- F on O's site in amorphous InGaZnO4 (cooled at 270 K/ps), at an O site originally bonded to Ga at 1.87 Å, Zn at 2.03 Å, Zn at 2.05 Å, In at 2.26 Å: HISS (remark: a learned potential made the glass; not checked against measurements; one site in one model; may include the glass's own relaxation; includes a lasting rearrangement of the glass) Fermi level, counted upwards from the conduction band minimum, at which the ion takes two electrons and parts into a neutral O vacancy and a distant ion (charge +1) 0.31 eV
- F on O's site in amorphous In-Ga-Zn oxide (In:Ga:Zn = 1:3:6), at an O site originally bonded to Zn at 1.93 Å, Zn at 1.98 Å, Zn at 2.00 Å, Zn at 2.11 Å: HISS (remark: a learned potential made the glass; not checked against measurements; one site in one model) Fermi level, counted upwards from the conduction band minimum, at which the ion takes two electrons and parts into a neutral O vacancy and a distant ion (charge +1) 0.25 eV
- Cl on O's site in amorphous In-Ga-Zn oxide (In:Ga:Zn = 2:3:1), at an O site originally bonded to Ga at 1.88 Å, Ga at 2.02 Å, Zn at 2.12 Å, In at 2.22 Å: HISS (remark: a learned potential made the glass; not checked against measurements; one site in one model; includes a lasting rearrangement of the glass) Fermi level, counted upwards from the conduction band minimum, at which the ion takes two electrons and parts into a neutral O vacancy and a distant ion (charge +1) 0.27 eV
- O-site Cl in amorphous Ga-Zn mixed oxide ([Ga]:[Zn] = 1:5), at an O site originally bonded to Ga at 1.84 Å, Zn at 1.96 Å, Zn at 2.06 Å, Zn at 2.15 Å: HSE06 (relaxed in HSE06) (remark: a learned potential made the glass; not checked against measurements; one site in one model) Fermi level, counted upwards from the conduction band minimum, at which the ion takes two electrons and parts into a neutral O vacancy and a distant ion (charge +1) -0.20 eV